Calculations on AlInP₂(100) (P4̄m2) [zincblende (110)] covered by TiRe(100) (Pm3̄m) with r2SCAN+rVV10 yield a shortest film–substrate distance of 2.36 Å and an interfacial dipole energy of -0.260 eV.

With r2SCAN+rVV10, we obtain for Te₄O₉(0001) (R3̄) covered by Ru(0001) (P6₃/mmc) a shortest film–substrate distance of 2.06 Å and an interfacial dipole energy of 0.383 eV.